DFT results

r²SCAN run on MoSi2 (C11b) (211) twin boundary with Sb on Si sites, solute at its minimum-energy site, area per solute 0.85 nm² finished: solute-to-nearest-Si distance for the Sb solute = 2.67 Å, solute-to-nearest-Mo distance for the Sb solute = 2.73 Å, Bader charge of the Sb solute = 0.00 e, Voronoi volume of the Sb solute = 16.4 Å^3